Computed values

[TPSS] GaAlFe4Cr2 (#115): electronic density of states near the Fermi level (within about 0.4 eV) = 1.119 states/eV per atom, degree of spin polarisation around E_F = 23.16 %, maximum atom-resolved spin moment = 2.285 μ_B
[GGA-PBEsol] Ba5Au2Ga (Fmmm), Ag substituting for Au, 1 in 8: electronic density of states near the Fermi level (within about 0.4 eV) = 1.040 states/eV per atom
[optB88-vdW] AlPd3Pt4 (#12), thallium substituting for aluminum (Tl_Al), substitution level 1/4: electronic density of states near the Fermi level (within about 0.4 eV) = 0.994 states/eV per atom
[GGA-PBEsol] Bi4Al2Ba3 (#12): electronic density of states near the Fermi level (within about 0.4 eV) = 0.253 states/eV per atom
[HISS] fcc elemental iron, substitutional zinc (Zn_Fe), substitution level 1/27: electronic density of states near the Fermi level (within about 0.4 eV) = 0.486 states/eV per atom, degree of spin polarisation around E_F = -46.71 %, net spin magnetic moment per cell = 78.34 μ_B, maximum atom-resolved spin moment = 3.187 μ_B
[HSE] Pd13Al9 (P-3m1), Zn substituting for Al (site 1 of 3), 1 in 18: electronic density of states near the Fermi level (within about 0.4 eV) = 0.245 states/eV per atom
[HLE17] Fe6MgCaO10 (#38): electronic density of states near the Fermi level (within about 0.4 eV) = 0.328 states/eV per atom, degree of spin polarisation around E_F = -99.69 %, maximum atom-resolved spin moment = 3.923 μ_B
[r²SCAN] Cu4Ni5 (#139): electronic density of states near the Fermi level (within about 0.4 eV) = 1.340 states/eV per atom
[r²SCAN+rVV10] BiCu4Ag (#216), nickel substituting for copper (Ni_Cu), substitution level 1/16: electronic density of states near the Fermi level (within about 0.4 eV) = 0.320 states/eV per atom
[HISS] Ga2Cu2Eu (#129): electronic density of states near the Fermi level (within about 0.4 eV) = 0.436 states/eV per atom, degree of spin polarisation around E_F = -3.27 %, maximum atom-resolved spin moment = 7.010 μ_B
[r²SCAN] Nb3B2 (P4/mbm), Mn substituting for Nb (12-fold site), 4.17% Mn: electronic density of states near the Fermi level (within about 0.4 eV) = 0.307 states/eV per atom
[DFT-LDA] Mg2InBi (P4/mmm): electronic density of states near the Fermi level (within about 0.4 eV) = 0.399 states/eV per atom
[WC] InCu4Au (#216), neutral vacant copper site (Va_Cu), 24-atom host supercell: electronic density of states near the Fermi level (within about 0.4 eV) = 0.328 states/eV per atom
[GGA-PBEsol] Cu4Sr2AsSb3 (#115), neutral antisite antimony on the copper sublattice (Sb_Cu) (site 2 of 3), 30-atom host supercell: electronic density of states near the Fermi level (within about 0.4 eV) = 0.269 states/eV per atom
[HSE12] Si5C2Sn3 (#8), neutral vacant silicon site (Va_Si) (next to 3 C), 30-atom host supercell: electronic density of states near the Fermi level (within about 0.4 eV) = 0.138 states/eV per atom
[GGA-PBEsol] Zr2PdGe2 (C2/m), neutral Zr vacancy (15-fold site), 30-atom cell: electronic density of states near the Fermi level (within about 0.4 eV) = 0.516 states/eV per atom